DFT (PBE) gives monoclinic Pb3S2Se (C2/m, No. 12) a calculated band gap of 0.45 eV.

r2SCAN meta-GGA gives orthorhombic V12AlSn3 (Pmmm, No. 47) (at 5 GPa) a maximum distance from V to its first-shell neighbors of 3.038 Å and a volume change of -2.699 %.

DFT (PBEsol) gives monoclinic Na2ZnHfO4 (C2/m, No. 12) (+2.4% shear strain between [010] and [100]) a calculated lowest direct bandgap of 3.236 eV.

r2SCAN meta-GGA predicts that orthorhombic HfGeO4 (Cmmm, No. 65) has a hole eff. mass (directional harmonic avg.) of 1.641 m_e.

DFT (PBE) gives Fe2Co3Au3 (Pmmm) (at 8 GPa) a cell volume per atom of 13.3 Å3/atom.

DFT (PBEsol) predicts that wurtzite ZnTe (at 6 GPa) has a total (electronic + ionic) dielectric constant of 10.1. As measured, ZnTe (F-43m) at ambient pressure has a static permittivity of 9.86 (298 K).

rev-vdW-DF2 predicts that cubic C (Fd-3m, No. 227) has a bulk elastic modulus of 435 GPa. Experiment gives it a bulk modulus of 442 GPa (diamond).

DFT-LDA predicts that MgBe2P2 (P-3m1) has a total (electronic + ionic) dielectric constant of 16.6.